Simulation summary

compound  symmetry  functional  remark  heat of formation [eV atom⁻¹]
SnGe4CSi14  P1  revPBE  doubtful: it includes the strain energy of another functional's geometry  0.1
tetragonal SnSiO4  I41/a  PBE+D3  doubtful: it includes the strain energy of another functional's geometry  -2.0
orthorhombic HfSnSi2O8  Immm  MACE-MPA-0+D3(BJ) (machine-learned potential)  -  -2.7
trigonal TiNb2CN2  P-3m1  LDA  doubtful: it includes the strain energy of another functional's geometry  -1.4
orthorhombic Pt6Li6Zn2SnGe  Fmm2  LDA  -  -0.5
rhombohedral Cs4NaLiCo2F12  R3m  r²SCAN  -  -2.8
monoclinic ThTe2I2  C2/m  LDA  doubtful: it includes the strain energy of another functional's geometry  -1.2
orthorhombic rhodium ditelluride  Pnnm  PET-OMAD-S (machine-learned potential)  -  -0.4
rhombohedral SnPS3  R-3  SCAN  doubtful: it includes the strain energy of another functional's geometry  -0.4
Hf5ZrAl2N2  Cm  GGA-PBEsol  -  -1.1
hexagonal Hf12CoAgBi4  P-62m  MACE-MPA-0 (machine-learned potential)  -  -0.2
triclinic NaAgP4Bi2Se12  P1  optB88-vdW  doubtful: it includes the strain energy of another functional's geometry  -0.2